First-principles data

When Si on Hf's site next to interstitial N in monoclinic HfO2 (P21/c) (charge 0, spin 1/2, about C1 symmetry, nucleus: Hf with 6 O at 2.03 to 2.21 Å and 1 N at 2.32 Å, 2.32 Å from the atom with the most spin) is calculated with HSE06 (remark: this charge is never the stable one; the isotropic part lacks core polarization), the isotropic ¹⁷⁷Hf hyperfine coupling a is -13.2 MHz and the axial ¹⁷⁷Hf hyperfine coupling b (A∥ = a + 2b) is -1.07 MHz.